{"formula": "LaAuZnAs2", "sg": "P3m1", "case": "Cd-for-Zn substitution, 1 out of 9", "xc": "BEEF-vdW", "D(E) averaged from about 0.4 eV below to about 0.4 eV above EF [states/eV per atom]": 0.110}
{"formula": "Hf3Co2Cu", "sg": "P4/mmm", "xc": "BLYP", "D(E) averaged from about 0.4 eV below to about 0.4 eV above EF [states/eV per atom]": 0.936}
{"formula": "rocksalt hafnium(IV) carbide", "case": "Ga-for-Hf substitution, 1 out of 16", "xc": "r2SCAN+D3(BJ)", "D(E) averaged from about 0.4 eV below to about 0.4 eV above EF [states/eV per atom]": 0.192}
{"formula": "inverse Heusler Mn2CoGe", "sg": "F-43m", "case": "Zn-for-Co substitution, 12.5% Zn doping", "xc": "DFT-PBEsol", "remark": "doubtful", "D(E) averaged from about 0.4 eV below to about 0.4 eV above EF [states/eV per atom]": 0.791, "spin polarisation of the electronic states near the Fermi level [%]": 59.61, "total magnetic moment per cell [μB]": 23, "maximum atom-resolved spin moment [μB]": 2.641}
{"formula": "Ca2HfPt7P3", "sg": "I-4m2", "case": "neutral Ca interstitial, 26-atom simulation cell", "xc": "v2-sregTM", "D(E) averaged from about 0.4 eV below to about 0.4 eV above EF [states/eV per atom]": 0.348}
{"formula": "YCu4P2", "sg": "P42/mnm", "xc": "DFT (LDA)", "D(E) averaged from about 0.4 eV below to about 0.4 eV above EF [states/eV per atom]": 0.259}
{"formula": "WMoIrRh", "sg": "Pmmm", "case": "neutral vacant Ir site, 32-atom simulation cell", "xc": "DFT-PBEsol", "D(E) averaged from about 0.4 eV below to about 0.4 eV above EF [states/eV per atom]": 0.659}
{"formula": "Rh5PtNi2", "sg": "Cm", "xc": "DFT-HSE06", "D(E) averaged from about 0.4 eV below to about 0.4 eV above EF [states/eV per atom]": 0.626, "spin polarisation of the electronic states near the Fermi level [%]": -7.75, "maximum atom-resolved spin moment [μB]": 1.372}
{"formula": "Ni7AgB4", "sg": "Immm", "case": "close pair", "xc": "SCAN+rVV10", "D(E) averaged from about 0.4 eV below to about 0.4 eV above EF [states/eV per atom]": 0.556}
{"formula": "Y5Sb3", "sg": "P63/mcm", "xc": "r2SCAN+SOC", "D(E) averaged from about 0.4 eV below to about 0.4 eV above EF [states/eV per atom]": 0.719}
{"formula": "Sn4As3S", "sg": "Cmmm", "case": "Pb-for-Sn substitution (next to 5 As and 1 S), 1 out of 16", "xc": "DFT-PBEsol", "D(E) averaged from about 0.4 eV below to about 0.4 eV above EF [states/eV per atom]": 0.416}
{"formula": "Ti5As3", "sg": "P63/mcm", "xc": "DFT-PBEsol", "D(E) averaged from about 0.4 eV below to about 0.4 eV above EF [states/eV per atom]": 0.911}
{"formula": "indium monobismuthide (InBi)", "sg": "P2/m", "xc": "DFT-HSE06", "D(E) averaged from about 0.4 eV below to about 0.4 eV above EF [states/eV per atom]": 0.444}
{"formula": "ordered Ta0.5Nb0.5Ru3", "sg": "P4/mmm", "xc": "GAM", "D(E) averaged from about 0.4 eV below to about 0.4 eV above EF [states/eV per atom]": 1.198, "ΔH_mix relative to NbRu3 (Pm-3m) and TaRu3 (Pm-3m) [meV atom⁻¹]": -0.141}
{"formula": "Zr5Ni2", "sg": "P-1", "xc": "DFT-r2SCAN", "D(E) averaged from about 0.4 eV below to about 0.4 eV above EF [states/eV per atom]": 1.064}
{"formula": "Zn2Ag3", "sg": "C2/m", "xc": "WC", "D(E) averaged from about 0.4 eV below to about 0.4 eV above EF [states/eV per atom]": 0.252}
{"formula": "W4Ni3", "sg": "P1", "xc": "DFT-HSE06", "D(E) averaged from about 0.4 eV below to about 0.4 eV above EF [states/eV per atom]": 0.619}
{"formula": "HfNbTe4", "sg": "P-3m1", "case": "neutral Hf-on-Nb antisite, 24-atom cell", "xc": "r2SCAN+rVV10", "D(E) averaged from about 0.4 eV below to about 0.4 eV above EF [states/eV per atom]": 0.431}
{"formula": "D03 triiron silicide", "case": "Zn-for-Fe substitution (next to 4 Fe and 4 Si), 1 out of 24", "xc": "DFT-PBEsol", "D(E) averaged from about 0.4 eV below to about 0.4 eV above EF [states/eV per atom]": 0.867, "spin polarisation of the electronic states near the Fermi level [%]": 17.65, "total magnetic moment per cell [μB]": 35.26, "maximum atom-resolved spin moment [μB]": 2.508}
{"formula": "Zr5GaSn2", "sg": "C2/c", "case": "neutral Zr-on-Sn antisite, 32-atom cell", "xc": "DFT-HSE06", "D(E) averaged from about 0.4 eV below to about 0.4 eV above EF [states/eV per atom]": 0.687}
{"formula": "IrCo2Ga", "sg": "F-43m", "case": "Mn-for-Co substitution (next to 4 Co and 4 Ir), 25% Mn doping", "xc": "HISS", "D(E) averaged from about 0.4 eV below to about 0.4 eV above EF [states/eV per atom]": 0.254, "spin polarisation of the electronic states near the Fermi level [%]": -10.10, "total magnetic moment per cell [μB]": 9.097, "maximum atom-resolved spin moment [μB]": 3.946}
{"formula": "ZrNbGe2Sb2", "sg": "P4mm", "case": "neutral C interstitial, 24-atom cell", "xc": "OFR2", "D(E) averaged from about 0.4 eV below to about 0.4 eV above EF [states/eV per atom]": 0.334}
{"formula": "TiV2Cr", "sg": "P4/mmm", "case": "neutral vanadium on the Cr site, 32-atom simulation cell", "xc": "SOGGA11", "D(E) averaged from about 0.4 eV below to about 0.4 eV above EF [states/eV per atom]": 1.442}
{"formula": "ordered W0.375Mo0.625", "sg": "P4mm", "case": "Nb-for-Mo substitution (site 2 of 4), 1 out of 20", "xc": "r2SCAN+rVV10", "D(E) averaged from about 0.4 eV below to about 0.4 eV above EF [states/eV per atom]": 0.512}